When the band of the N-H stretch of weakly hydrogen-bonded NH bonded to two Si (one mode per cell) at the reacting site before the step N-H* + SiMe2(NMe2)2 → N-SiMe(NMe2)2* + CH4 on β-Si3N4(0001) with 6.0 NH2 and 6.0 NH per nm² (1.5 nm² cell) is calculated with rev-vdW-DF2 (remark: not checked against measurements), the surface-normal component of the infrared intensity per cell is 12 km/mol.

When the band of the scissor of NH2 bonded to Hf and N (one mode per cell) at the reacting site after the step O-HfCl3* + N2H4 → O-HfCl2(NHNH2)* + HCl (earlier: HfCl4 binds at O-H and loses Cl as HCl) on (101)-oriented alpha-cristobalite SiO2 with 4.9 Q3 Si-OH surface sites per nm² (simulation cell of 1.6 nm²) is calculated with GGA-PBEsol (remark: not checked against measurements; the product may have lower forms), the surface-normal component of the infrared intensity per cell is 7.2 km/mol.

We ran rev-vdW-DF2 on the band of the Si-H stretch of SiH bonded to three Si (3 modes per cell) at the reacting site after the step Si-H* + MoO2Cl2 → Si-MoO2Cl* + HCl on Si(111) with 100% of its topmost atoms present as Si–H (one H each) (simulation cell of 1.2 nm²) (remark: not checked against measurements; the product may have lower forms) and found that its surface-normal component of the infrared intensity per cell is 12 km/mol.

We ran HSE06-D3(BJ) on the band of the bend of OH bonded to two Al (the highest in wavenumber of 4 such; one mode per cell) at the reacting site before the step O-H* + SiMe3Cl → O-SiMe3* + HCl on hydroxyl-covered (0001) face of alpha-Al2O3 with 15.3 bridged OH groups/nm² (simulation cell of 1.4 nm²) (remark: not checked against measurements) and found that its surface-normal component of the infrared intensity per cell is 12 km/mol.

When the band of the rock of NH2 bonded to Al (3 modes per cell) at the reacting site after the step N-H* + MoO2Cl2 → N-MoO2Cl* + HCl on AlN(10-10), with one NH2 on each top Al and one H on each top N (0.9 nm² cell) is calculated with r2SCAN+rVV10 (remark: not checked against measurements; the product may have lower forms; less sure, as it couples to atoms that were held), the surface-normal component of the infrared intensity per cell is 10 km/mol.

When the band of the bend of OH bonded to two Hf (mixed with the bend of OH bonded to three Hf; the 4th highest in wavenumber of 5 such; one mode per cell) at the reacting site after the step O-H* + HfCl4 → O-HfCl3* + HCl on hydroxylated (001) surface of monoclinic HfO2 with 7.6 bridging OH groups per nm² (simulation cell of 1.1 nm²) is calculated with GGA-PBEsol (remark: not checked against measurements; the product may have lower forms; less sure, as it couples to atoms that were held; rough, from few k-points), the IR band intensity per simulation cell (sum over both field directions parallel to the surface) is 54 km/mol.

When the band of the wag of SiH2 bonded to two Ge (2 modes per cell) at the reacting site before the step H* + H* → H2(g) (with both atoms from the first of two neighbouring top atoms that aren't dimerised (SiH-H and SiH-H); each site atom also has an outer H) on H-covered Ge(001)-2×1, with its top layer of Si (simulation cell of 2.6 nm²) is calculated with GGA-PBEsol (remark: not checked against measurements; rough, from few k-points), the IR band intensity per simulation cell (sum over both field directions parallel to the surface) is 2400 km/mol.

When the band of the Ge-H stretch of GeH bonded to two Ge and Si (one mode per cell) at the reacting site after the step Si-H* + Hf(NMe2)4 → Si-Hf(NMe2)3* + HNMe2 on H/Si0.5Ge0.5(100)-(2×1) with two H per dimer (one on each atom) (simulation cell of 1.2 nm²) is calculated with GGA-PBEsol (remark: not checked against measurements; one random arrangement of the alloy; the product may have lower forms; rough, from few k-points), the IR band intensity per simulation cell (sum over both field directions parallel to the surface) is 57 km/mol.

We ran GGA-PBEsol on the band of the rock of CH2 bonded to C and S (mixed with the rock of CH3 bonded to C; one mode per cell) at the reacting site after the step EtSH → SEt* + H* (EtSH dissociates at a bond to H) on clean Co(0001) surface (simulation cell of 0.8 nm²) (remark: not checked against measurements; the product may have lower forms) and found that its surface-normal component of the infrared intensity per cell is 0.1 km/mol.

When the band of the antisymmetric Si-C stretch of CH3 bonded to Si (mixed with the rock of CH3 bonded to Si; 2 modes per cell) at the reacting site after the step C-H* + SiMe3(NMe2) → C-SiMe3* + HNMe2 on diamond(111), with one H on each top C atom (0.9 nm² cell) is calculated with GGA-PBEsol (remark: not checked against measurements; the product may have lower forms; rough, from few k-points), the IR band intensity per simulation cell (sum over both field directions parallel to the surface) is 43 km/mol.

We ran r2SCAN+rVV10 on the band of the bend of OH bonded to Zr (3 modes per cell) on hydroxylated m-ZrO2(-111) (per nm²: 2.3 terminal OH, 2.3 μ-OH, 2.3 H2O) (simulation cell of 1.3 nm²) (remark: not checked against measurements) and found that its surface-normal component of the infrared intensity per cell is 39 km/mol.

When the band of the Mg-O stretch of OH bonded to three Mg (2 modes per cell) at the reacting site after the step O-H* + MoO2Cl2 → O-MoO2Cl* + HCl on hydroxylated MgO(111), with 13.1 bridging OH per nm² (simulation cell of 0.9 nm²) is calculated with r2SCAN+rVV10 (remark: not checked against measurements; the product may have lower forms; less sure, as it couples to atoms that were held), the surface-normal component of the infrared intensity per cell is 0.5 km/mol.